Computed values

At the PBEsol level, the (101) tetragonal Pd4BaGe4 surface in I4/m, tetragonal (8.3 Å film) shows a work function Φ of 3.20 eV.

According to r²SCAN, the (001) tetragonal PtFe2 surface in I4_1/amd, tetragonal (16.9 Å film) (remark: doubtful) has a degree of spin polarisation around EF of -71.65 %.

According to HSE06, the (11-20) trigonal RhNaS2 surface in P-3m1, trigonal (5.4 Å film) has a calculated minimum direct band gap of 0.327 eV.

According to r²SCAN, the (101) surface of Mg4SnSb in P4/mmm (3.9 Å film) has a work function Φ of 2.79 eV.

At the PBEsol level, substitutional Mg on the Ag site in monoclinic Zn3Ag2Au6 in C2/m, monoclinic (1 in 6) shows an electronic density of states near the Fermi level (within about 0.4 eV) of 0.260 states/eV per atom.

At the PET-OMAD-S (machine-learned potential) level, tetragonal Cu4YAs2 in P4_2/mnm, tetragonal shows an elastic tensor component C44 of 33.71 GPa, a Poisson's ratio (Hill) of 0.330, a longitudinal sound velocity vl (polycrystalline) of 4.650 km s⁻¹, a vt (polycrystal) of 2.341 km s⁻¹ and an elastic Debye temperature θD of 317.2 K.

At the optB88-vdW level, a neutral Au monovacancy (next to 8 Au, 1 Ba and 5 Pd) in monoclinic Au7Pd5Ba in C2, monoclinic (26-atom cell, from the pure elements) (remark: doubtful: it includes the strain energy of another functional's geometry) shows a defect formation enthalpy ΔHf of 0.73 eV.

At the PBEsol level, a neutral Na monovacancy in monoclinic GaNaAs in C2/m, monoclinic (36-atom cell) (remark: doubtful) shows a total magnetic moment per cell of 0.369 μ_B and a highest spin magnetic moment among all atomic sites of 0.016 μ_B.

According to rev-vdW-DF2, a two-dimensional crystal of orthorhombic TaO2I in Cmcm, orthorhombic (2 layers) has an electron band mass of 0.30 m₀.

According to r²SCAN, Pb3SSe2 in C2/c (remark: doubtful) has an electron band mass of 0.16 m₀.

According to r²SCAN, Hg substituting for Al in CoAlF6 in R-3 (1 in 4) (remark: doubtful: two programs disagree under PBEsol) has a lattice constant a of 4.913 Å.

According to LDA, a sheet of InVCGe has an electronic density of states near the Fermi level (within about 0.4 eV) of 0.545 states/eV per atom.

At the sX-LDA level, substitutional O on the F site in cubic calcium fluoride in Fm-3m, cubic (3.12% O) (remark: doubtful: the run may have ended in a false, metastable or unconverged electronic or spin state) shows a calculated maximum gap around the Fermi energy of 4.743 eV and a calculated E_gap (HOMO-LUMO) of 1.492 eV. When undoped CaF2 (Fm-3m) is measured, the band gap is 12.6 eV.

At the r²SCAN level, orthorhombic Ga2AlCuIr4 in Amm2, orthorhombic shows an electronic density of states near the Fermi level (within about 0.4 eV) of 0.347 states/eV per atom and a ΔE_mix vs. I4/mmm Ir4CuGa3 and I4/mmm Ir4CuAl3 of 2.697 meV/atom.

According to PBEsol, monoclinic WCo6Mn6Ge5 in Cm, monoclinic (close pair) has an electronic density of states near the Fermi level (within about 0.4 eV) of 0.888 states/eV per atom, a degree of spin polarisation around EF of -8.50 %, a total magnetic moment per cell of 25.97 μ_B, a highest spin magnetic moment among all atomic sites of 2.661 μ_B and an energy of the pair relative to the two isolated defects of -0.521 eV.

According to r²SCAN+D3(BJ), a neutral Te monovacancy (next to 3 Cd and 1 Mg) in orthorhombic Cd3MgSeTe3 in Amm2, orthorhombic (32-atom cell, from the pure elements) has a defect formation enthalpy ΔHf of 3.13 eV.

According to PBEsol, substitutional Zn on the Al site (next to 3 As and 1 P) in monoclinic Al3Ga5P6As2 in Cm, monoclinic (1 in 6) has a substitution energy of 1.12 eV.

At the LDA level, tetragonal MnHf4 in I4/m, tetragonal shows an electronic density of states near the Fermi level (within about 0.4 eV) of 1.069 states/eV per atom.

According to SCAN+rVV10, neutral interstitial Hf in trigonal Al3CrHf3Ge2 in P31m, trigonal (27-atom cell) has an electronic density of states near the Fermi level (within about 0.4 eV) of 0.548 states/eV per atom.

According to HISS, NiAg2Cu4 in I4mm has an electronic density of states near the Fermi level (within about 0.4 eV) of 0.223 states/eV per atom.

At the r²SCAN+rVV10 level, substitutional Co on the Si site in trigonal vanadium disilicide in P3_212, trigonal (1 in 18) (remark: doubtful: it includes the strain energy of another functional's geometry) shows a substitution energy of 1.48 eV.

According to HISS, the (001) orthorhombic VCa3N3 surface in Cmcm, orthorhombic (5.0 Å film) has an ionization potential (IP) of 3.44 eV.

According to r²SCAN, substitutional Sc on the Zr site in hexagonal Cu2Au3Zr3 in P-62m, hexagonal (1 in 9) has a lattice constant a of 6.898 Å, a c-axis lattice parameter of 3.487 Å, a ⟨d⟩ from the doped site to its 10 NNs of 2.886 Å and a relative change in volume per atom of -0.229 %.

According to PBEsol, a neutral Y monovacancy (site 2 of 2) in tetragonal Ga12AgY3 in P4/mmm, tetragonal (32-atom cell) has an electronic density of states near the Fermi level (within about 0.4 eV) of 0.380 states/eV per atom.

At the CHGNet 0.3.0 (machine-learned potential) level, the (110) surface of V2Cr2GaSe8 in Imm2 (10.1 Å film) shows a surface energy γ of 0.14 J m-2.

According to r²SCAN, substitutional Ga on the Hg site in cubic ordered Mg0.25Hg0.75Te in P-43m, cubic (1 in 12) has a lattice constant a of 6.540 Å, a ⟨d⟩ from the doped site to its 4 NNs of 2.681 Å and a relative change in volume per atom of -0.186 %.

At the HSE06 level, the (100) surface of HfTi2Si2 in P4/mbm (3.4 Å film) shows an electronic density of states near the Fermi level (within about 0.2 eV) of 0.899 states/eV per atom.

According to PBEsol+DMFT, substitutional Ge on the Si site in cubic CoIrTiSi in F-43m, cubic (1 in 8) (remark: not the ground state) has a maximum long-time d-shell magnetic moment in the paramagnetic phase of 1.357 μ_B and a largest instantaneous d-shell magnetic moment of 1.693 μ_B.

According to MACE-MPA-0 (machine-learned potential), a neutral Fe monovacancy (4-fold site) in trigonal Fe6SiGe2 in P31m, trigonal (27-atom cell, from the pure elements) has a defect formation enthalpy ΔHf of 0.90 eV.

According to MACE-MPA-0 (machine-learned potential), a neutral La monovacancy in tetragonal Ni2LaSi2 in P4/nmm, tetragonal (30-atom cell, from the pure elements) has a defect formation enthalpy ΔHf of 4.35 eV.

According to r²SCAN, substitutional O on the F site in cubic TlNaCs2F6 in Fm-3m, cubic (4.17% O) has a lattice constant a of 9.003 Å, a ⟨d⟩ from the doped site to its 2 NNs of 2.285 Å and a relative change in volume per atom of 0.359 %.

According to PBEsol, the (100) tetragonal K4H3F surface in I4/mmm, tetragonal (11.0 Å film) has a surface energy γ of 0.15 J m-2.